Simulation summary

Compound  Functional  Remark  Result
single Mo adatom on the Cu(100) surface alloy with 25 at.% Mg in the outermost layer  transition-state theory on PBEsol with r²SCAN+rVV10's prefactor  not checked against measurements; the adatom is metastable, as it's lower once it enters or rearranges the surface; the added element's arrangement is assumed; the prefactor is assumed, and may be tenfold off  single-path rate of place exchange between adatom and surface atom at 25 °C 4.2 s⁻¹; single-path rate of place exchange between adatom and surface atom at 100 °C 1000 s⁻¹; single-path rate of place exchange between adatom and surface atom at 250 °C 520000 s⁻¹; single-path rate of place exchange between adatom and surface atom at 400 °C 1.7e+07 s⁻¹
single Mo adatom on the W(110) surface alloy with 25 at.% Co in the outermost layer  transition-state theory on r²SCAN+rVV10 with PBEsol's prefactor  not checked against measurements; the added element's arrangement is assumed; the prefactor is assumed, and may be tenfold off  single-path rate of place exchange between adatom and surface atom at 25 °C 9.5e-23 s⁻¹; single-path rate of place exchange between adatom and surface atom at 100 °C 8.2e-16 s⁻¹; single-path rate of place exchange between adatom and surface atom at 250 °C 6.7e-08 s⁻¹; single-path rate of place exchange between adatom and surface atom at 400 °C 0.0016 s⁻¹
lone aluminum adatom on Al(100)  transition-state theory on PBEsol with r²SCAN+rVV10's prefactor  the same calculation in r2SCAN+rVV10 missed its lab check on barriers; the prefactor is assumed, and may be tenfold off; only a scale, as the barrier is under 3 kT  single-path rate of place exchange between adatom and surface atom at 400 °C 4.7e+11 s⁻¹
single Ir adatom on fcc Co(100)  transition-state theory on r²SCAN+rVV10 with RPBE's prefactor  this method missed its lab check on barriers; probably depends on the cell's size; the prefactor is assumed, and may be tenfold off  single-path rate of place exchange between adatom and surface atom at 25 °C 6.6e-19 s⁻¹; single-path rate of place exchange between adatom and surface atom at 100 °C 9.1e-13 s⁻¹; single-path rate of place exchange between adatom and surface atom at 250 °C 8.9e-06 s⁻¹; single-path rate of place exchange between adatom and surface atom at 400 °C 0.067 s⁻¹
a single W adatom on Mo(100)  transition-state theory on RPBE with PBEsol's prefactor  the same calculation in r2SCAN+rVV10 missed its lab check on barriers; the prefactor is assumed, and may be tenfold off  single-path rate of place exchange between adatom and surface atom at 25 °C 2.6e-14 s⁻¹; single-path rate of place exchange between adatom and surface atom at 100 °C 4.4e-09 s⁻¹; single-path rate of place exchange between adatom and surface atom at 250 °C 0.0040 s⁻¹; single-path rate of place exchange between adatom and surface atom at 400 °C 8.1 s⁻¹
individual Ru ad-atom on Ru(0001) whose topmost layer has one in four atoms replaced by Sb  transition-state theory on PBEsol  not checked against measurements; functionals disagree on its spin; the added element's arrangement is assumed; the prefactor is assumed, and may be tenfold off  single-path rate of place exchange between adatom and surface atom at 25 °C 0.0066 s⁻¹; single-path rate of place exchange between adatom and surface atom at 100 °C 5.6 s⁻¹; single-path rate of place exchange between adatom and surface atom at 250 °C 12000 s⁻¹; single-path rate of place exchange between adatom and surface atom at 400 °C 870000 s⁻¹
a single Cu adatom on Ta(110) with Ag in a quarter of its top layer  transition-state theory on r²SCAN+rVV10  not checked against measurements; the added element's arrangement is assumed; the prefactor is assumed, and may be tenfold off  single-path rate of place exchange between adatom and surface atom at 25 °C 0.019 s⁻¹; single-path rate of place exchange between adatom and surface atom at 100 °C 12 s⁻¹; single-path rate of place exchange between adatom and surface atom at 250 °C 20000 s⁻¹; single-path rate of place exchange between adatom and surface atom at 400 °C 1.2e+06 s⁻¹